Simulation summary

| Compound | Space group | Functional | Heat of formation [eV/atom] |
|---|---|---|---|
| BiIr2SbSe2 | P21 | r²SCAN | -0.43 |
| Ba2Sr(BO3)2 | C2/c | r2SCAN0 | -3.08 |